| compound | space group | theory | remark | energy of mixing from LaPtIn3 and CePtIn3 in the I4mm structure [meV/atom] |
|---|---|---|---|---|
| LaCePt<sub>2</sub>In<sub>6</sub> | Amm2 | PBEsol | doubtful: the cell and its end members may not have kept one structure | -0.150 |